Calculated properties

Q: What does MACE-MPA-0 (machine-learned potential) give for YAgOTe [P3m1, #156] (remark: doubtful: it relaxed to a cell whose proportions differ from the given one's by over 8%)?
A: The lowest zone-center optical phonon frequency (negative if imaginary) is 41.74 1/cm.

Q: What does PBEsol give for wurtzite AlP (applied [11-20]–[0001] shear of +1.12%)?
A: The lowest zone-center optical phonon frequency (negative if imaginary) is 97.87 1/cm, the mean clamped-ion dielectric constant is 8.409 and the direction-averaged n(0) is 2.900.
Experiment gives unstrained AlP (F-43m) an electronic permittivity of 7.5 (300 K). Experiment gives unstrained AlP (zincblende, F-43m) a refractive index of 3 (at 500 nm).

Task: estimate the MACE-MPA-0 (machine-learned potential) result for HfZr2GeS8 [Pmm2, #25] (remark: doubtful: it relaxed to a cell whose proportions differ from the given one's by over 8%).
Answer: lowest zone-center optical phonon frequency (negative if imaginary) -63.54 1/cm

Task: estimate the LDA result for ZnSiN2 [R3m, #160] (+1.2% (0001) biaxial strain).
Answer: lowest zone-center optical phonon frequency (negative if imaginary) 167.5 1/cm

Task: estimate the CHGNet 0.3.0 (machine-learned potential) result for C15 TiCo2.
Answer: lowest zone-center optical phonon frequency (negative if imaginary) -109.1 1/cm

Task: estimate the PET-OMat-S+D3(BJ) (machine-learned potential) result for Zn2CdO3 [Cmc21, #36] (+3% (001) biaxial strain).
Answer: lowest zone-center optical phonon frequency (negative if imaginary) 79.36 1/cm

Q: What does PET-MAD-S 1.6 (machine-learned potential) give for IrInBi [F-43m]?
A: The lowest zone-center optical phonon frequency (negative if imaginary) is 121.6 1/cm.

Task: estimate the MACE-MPA-0 (machine-learned potential) result for Si3GeSn2 [Imm2, #44].
Answer: lowest zone-center optical phonon frequency (negative if imaginary) 81.26 1/cm

Q: What does PBE give for CsPbIF2 [P4/mmm, #123]?
A: The lowest zone-center optical phonon frequency (negative if imaginary) is -144.0 1/cm.

Q: What does PBEsol give for PbTi3O8 [Cmmm, #65]?
A: The lowest zone-center optical phonon frequency (negative if imaginary) is -61.61 1/cm.

Q: What does PET-OMat-S (machine-learned potential) give for NbTlAlAs2 [P-4m2, #115]?
A: The lowest zone-center optical phonon frequency (negative if imaginary) is 38.83 1/cm.

Q: What does SevenNet-0 (machine-learned potential) give for Fe3PtSeTe3 [P3m1, #156]?
A: The lowest zone-center optical phonon frequency (negative if imaginary) is -28.16 1/cm.

Q: What does PBEsol give for Cs2TiF6 [P-3m1, #164] (+1.5% equibiaxial strain in (0001), other strain components zero)?
A: The lowest zone-center optical phonon frequency (negative if imaginary) is 46.53 1/cm, the mean clamped-ion dielectric constant is 2.435, the direction-averaged n(0) is 1.561 and the birefringence (ne − no) is -0.034.

Task: estimate the PBEsol result for ScAlN2 [R3m, #160] (+0.75% (10-10) biaxial strain).
Answer: lowest zone-center optical phonon frequency (negative if imaginary) 158.0 1/cm, mean clamped-ion dielectric constant 6.016 and direction-averaged n(0) 2.453

Task: estimate the EAM (force field) result for TiTaW2 [P4/mmm, #123].
Answer: lowest zone-center optical phonon frequency (negative if imaginary) 101.0 1/cm

Task: estimate the PBE result for ZnHgSeTe [R3m, #160].
Answer: lowest zone-center optical phonon frequency (negative if imaginary) 26.32 1/cm

Task: estimate the PBEsol result for LiIrZn2 [Fm-3m, #225].
Answer: lowest zone-center optical phonon frequency (negative if imaginary) 170.2 1/cm

Task: estimate the PBEsol result for rock-salt TiN [Fm-3m] (-1% uniaxial strain along [001]).
Answer: lowest zone-center optical phonon frequency (negative if imaginary) 530.3 1/cm

Q: What does MACE-MPA-0 (machine-learned potential) give for cuprite Cu2O (+2.4% equibiaxial strain in (001), other strain components zero)?
A: The lowest zone-center optical phonon frequency (negative if imaginary) is 55.69 1/cm.

Q: What does PBE+D3(BJ) give for Mo2Se3Te [P3m1, #156]?
A: The lowest zone-center optical phonon frequency (negative if imaginary) is 30.66 1/cm.

Task: estimate the PBE+D3(BJ) result for Al4Te2SeS [P3m1, #156] (+0.8% (0001) biaxial strain).
Answer: lowest zone-center optical phonon frequency (negative if imaginary) 23.63 1/cm

Task: estimate the PET-OMat-S (machine-learned potential) result for Mn6Cd2CN [P4/mmm].
Answer: lowest zone-center optical phonon frequency (negative if imaginary) 99.56 1/cm

Q: What does SevenNet-0+D3(BJ) (machine-learned potential) give for Ba2BiTaO6 [R-3, #148] (-0.8% (0001) biaxial strain)?
A: The lowest zone-center optical phonon frequency (negative if imaginary) is -34.46 1/cm.

Q: What does PET-OMat-S (machine-learned potential) give for Pb2TeS [R-3m]?
A: The lowest zone-center optical phonon frequency (negative if imaginary) is 19.51 1/cm.